First-principles data

- Ta3GeSi5 (C2), neutral Si-on-Ta antisite (10-fold site), 27 atoms/cell: rev-vdW-DF2 density of states within about 0.4 eV of the Fermi level 0.323 states/eV per atom
- V3B2 (P4/mbm): PBEsol calculated band gap 0.00 eV [experiment: band gap = 0 eV (metallic, no gap)]
- Ge4CoSi11 (Cm), far pair: PBE (remark: doubtful: it includes the strain energy of another functional's geometry) interaction energy of the pair (negative for attraction) -0.277 eV
- WMoB4 (R3m), C at the B position (site 3 of 4), C doping level: 25%: LDA density of states within about 0.4 eV of the Fermi level 0.407 states/eV per atom
- In4GaSb5 (Imm2), (100) facet, 6.8-Å-thick slab: PET-MAD-S 1.6 (machine-learned potential) surface energy 0.50 J/m²
- SiC (P63/mmc): PBEsol density of states within about 0.4 eV of the Fermi level 0.098 states/eV per atom
- AlCu (R-3m), (11-20) surface, 5.5 Å film: LDA (remark: doubtful: it includes the strain energy of another functional's geometry) surface energy 1.62 J/m²
- Ge5Si (P3m1), Ga at the Ge position (site 7 of 10), Ga doping level: 2.5%: PBEsol (remark: doubtful) net spin moment of the cell 0.161 μB, largest spin moment on one atom 0.007 μB
- SnPtS2Se2 (P3m1), neutral S vacancy (next to 3 Pt), 24 atoms/cell: SCAN calculated widest gap near the Fermi level 0.292 eV, calculated gap between filled and empty levels 0.140 eV
- K2NaCl3 (P-3m1), neutral Cl vacancy (next to 3 K and 3 Na), under -1.2% of biaxial strain in the (0001) plane ({111} on the underlying cubic axes), 24-atom cell: PBE+D3(BJ) net spin moment of the cell 0.933 μB, largest spin moment on one atom 0.011 μB
- Ni2PI (Cm), (010) facet, 3.7-Å-thick slab: LDA (remark: doubtful: it includes the strain energy of another functional's geometry) surface energy 0.60 J/m²
- CuCrS2 (R3m), (11-20) facet, 6.9-Å-thick slab: PBEsol (remark: doubtful: differences from other cells or methods may come from unequal k-meshes, smearings or other settings) largest spin moment on one atom 2.598 μB